Simulation summary

We ran r²SCAN on HfZrNi2Cu2In2 [P-4m2] and found that its plasma frequency is 3.60 eV, its rms Fermi velocity is 4.54 ×10⁵ m/s, its resistivity times mean free path is 17.7 ×10⁻¹⁶ Ω m², its lowest plasma frequency is 3.59 eV, its highest plasma frequency is 3.61 eV and its resistivity times mean free path along best axis is 17.6 ×10⁻¹⁶ Ω m².

When SrMg3Ag2 [P6/mmm] is calculated with r²SCAN, the plasma frequency is 4.91 eV, the rms Fermi velocity is 7.22 ×10⁵ m/s, the resistivity times mean free path is 15.8 ×10⁻¹⁶ Ω m², the lowest plasma frequency is 4.12 eV, the highest plasma frequency is 6.21 eV and the resistivity times mean free path along best axis is 10.5 ×10⁻¹⁶ Ω m².

When La6SnSb5 [C2/m] is calculated with r2SCAN+rVV10, the plasma frequency is 2.40 eV, the rms Fermi velocity is 3.73 ×10⁵ m/s, the resistivity times mean free path is 34.6 ×10⁻¹⁶ Ω m², the lowest plasma frequency is 2.32 eV, the highest plasma frequency is 2.49 eV and the resistivity times mean free path along best axis is 31.7 ×10⁻¹⁶ Ω m².

When LaNiGa [Pnma] is calculated with r²SCAN, the plasma frequency is 2.72 eV, the rms Fermi velocity is 3.04 ×10⁵ m/s, the resistivity times mean free path is 21.7 ×10⁻¹⁶ Ω m², the lowest plasma frequency is 2.39 eV, the highest plasma frequency is 2.92 eV and the resistivity times mean free path along best axis is 19.3 ×10⁻¹⁶ Ω m².